Computed values

crystal & symmetry & case & theory & remark & result \\
\hline
clean (100)-oriented TiN surface & - & MoCl5 adsorbed on a full inhibitor layer of pyrrole (bound by pyrrole → C4H4N* + ½ H2; 3.9 per nm²), 1.78 nm² cell & rev-vdW-DF2//r2SCAN+rVV10 & not checked against measurements & E$_{ads}$ of the molecule (negative = bound) -1.61 eV \\
CaF2 & Fm-3m & fluorite-type structure, in shear on (001) along [110], other stresses relaxed & HSE06 on r2SCAN geometries & past the first instability in r2SCAN; on a coarse k-mesh that may miss the band edges & bandgap at the r2SCAN peak stress 9.28 eV \\
the gas-phase dissociative ionization e⁻ + AsS2 → AsS⁺ + S + 2 e⁻ & - & - & r2SCAN-D4//ωB97X-D3(BJ) & not checked against measurements & thermochemical threshold at 0 K 10.93 eV \\
polar orthorhombic (Pca21) Hf0.5Zr0.5O2 with Y on 3.12% of the cation sites, Ga on 3.12% of the cation sites and compensating vacancies on 1.56% of the O sites & - & stress-free, one quasi-random Hf15Zr15YGaO63 cell, uniform polarization reversal through the tetragonal structure & r2SCAN+rVV10 & not checked against measurements & polarization switching barrier 41.2 meV per formula unit; relative energy of the reversed state (initial state = 0, dopants not redistributed) 23.1 meV per formula unit; c-axis spontaneous polarization, half the polarization change on switching 47.7 μC cm⁻² \\
SrTiO$_3$ (perovskite) & - & (001) film at +2% biaxial strain, space group Ima2, pseudocubic axes a ≤ b, single domain at 0 K and fixed strain & LDA & the same calculation in r2SCAN+rVV10 missed its lab check; the cell is polar, so this may be a frozen ferroelectric's response; omits the quantum motion that keeps real SrTiO3 non-polar & average static dielectric constant 85.4; zero-frequency dielectric constant for E ⊥ film plane 90.0; static dielectric constant along a 82.8; static ε$_r$ along b 83.5; static ε$_r$ along c 90.0 \\
amorphous-phase TiSi$_2$O$_6$ & - & one H2 molecule, at one cell's bottleneck, in a ring of 1 Ti, 7 Si and 8 O atoms, centred 1.78 Å from the nearest atom of the undisturbed glass, closest contact H to O 2.24 Å & r2SCAN+rVV10 & not checked against measurements; a learned potential made the glass & E$_{TS}$ − E$_{gas}$ for permeation (TS: highest point of the easiest path through the glass, gas: free-gas reference state) 0.32 eV; E$_a$ for diffusion (highest transition state on the easiest route through the glass vs. the most stable site) 0.47 eV; zero-point contribution to the permeation barrier 0.11 eV \\
amorphous Ga-Zn mixed oxide with a molar Ga-to-Zn ratio of 1:2 & - & H atom (neighbours Zn at 1.62 Å (which has 3 O), Zn at 1.89 Å (3 O), Zn at 2.24 Å (4 O); nearest O at 2.62 and 2.66 Å) at an O vacancy holding one H (charge 0; as H on metal; the missing O was bonded to 1 Ga and 3 Zn; nearest metals Zn at 1.7 Å, Zn at 1.9 Å, Zn at 2.3 Å, Ga at 2.7 Å and Zn at 3.3 Å) & r2SCAN & a learned potential made the glass; this form is never the stable one in HSE06 & atomic s spin population ρ$_s$ in the PAW sphere 0.006 electrons \\
As–Te pair (neutral atoms, isolated) & - & lowest electronic state found, spin-unrestricted & scalar-relativistic Hartree-Fock & the basis may hold a barely bound electron too tightly; unlike r2SCAN's & net number of unpaired electrons at 0.4 Å 3 \\
Si(100)-(2×1), with one Br on each dimer atom & - & etch step (*Si)2SiBr2 → the surface without it + SiBr2(g) (SiBr2 leaving; once the site has reacted with 1 HBr), 1.18 nm² cell & RPBE//r2SCAN+rVV10 & r2SCAN+rVV10 missed its lab check on barriers; includes the strain of a crowded layer & barrier height 1.21 eV; reverse barrier height referenced to the adsorbed products 0.41 eV; overall barrier including desorption (largest rise from any state to a later one) 1.21 eV \\
h-BN monolayer, free-standing, with a 21.8° tilt grain boundary of 5- and 7-membered rings with like-atom B-B bonds, and one Na atom & - & - & HSE06+rVV10 on r2SCAN+rVV10 geometries & the same calculation in r2SCAN+rVV10 missed its lab check & maximum binding energy over all sites, relative to the free atom (positive = bound) 0.28 eV; energy at the top of the pass-through barrier, relative to the atom far from the sheet 5.84 eV; energy at the most stable site relative to an adatom on the pristine sheet -0.14 eV; energy of the penetration transition state referenced to the adatom on the pristine sheet 5.97 eV \\
16-formula-unit anatase TiO$_2$ cell containing 1 substitutional Ca_Ti and 2 interstitial H_i & - & lowest arrangement found, stress-free & r2SCAN+rVV10 & this method missed its lab check; the rutile cell can't hold a distortion that may lower it; these methods wrongly put other TiO2 phases below rutile & relative phase energy E − E(rutile) 4.1 meV per formula unit \\
surface vacancy on fcc Cu(210) & - & ideal cut & PBEsol + transition-state theory with r2SCAN vibrations & the same calculation in r2SCAN missed its lab check on pure metals' adatoms; this ideal face wouldn't be stable in equilibrium & log10 of the defect diffusivity along [001] in cm²/s at 300 °C -7.3 \\
amorphous In-Ga-Zn-O (In:Ga:Zn = 5:1:3) & - & O atom (bonded to 1 In, 1 Ga and 2 Zn; 3.09 Å from the defect) at an O vacancy (charge 0; the missing O was bonded to 1 Ga and 2 Zn; nearest metals Ga at 1.6 Å, Zn at 1.7 Å, Zn at 1.7 Å, Zn at 3.0 Å and Zn at 3.2 Å) & r2SCAN & such values missed their lab check; a learned potential made the glass & ¹⁷O quadrupole coupling constant (C_Q) 2.71 MHz; quadrupole asymmetry parameter η 0.52 \\
nickel monoaluminide (NiAl) & Pm-3m & V_Ni–S complex, S next to 8 Al and 6 Ni & r2SCAN & - & S Bader charge -1.77 e; S Bader volume 19.7 Å³ \\
gas-phase reaction Al(CF3)3 → Al(CF3)2 + CF3 & - & - & CCSD(T)//PBE0-D3(BJ) & not checked against measurements & bond-breaking enthalpy at 298 K 311.9 kJ mol⁻¹ \\
fluorinated silica glass (SiOF) at 7 at.% F (simulated as Si$_{36}$F$_8$O$_{68}$) & - & one NO molecule, at one cell's lowest site, centred 3.01 Å from the nearest atom of the undisturbed glass, closest contact N to F 2.92 Å & r2SCAN+rVV10 & not checked against measurements; the glass is a bond-switching model; the search can miss sites where the gas takes an electron or reacts & gas insertion energy E$_{ins}$ (w.r.t. the free gas, negative for binding) -0.27 eV; ZPE correction to the solution energy 0.02 eV \\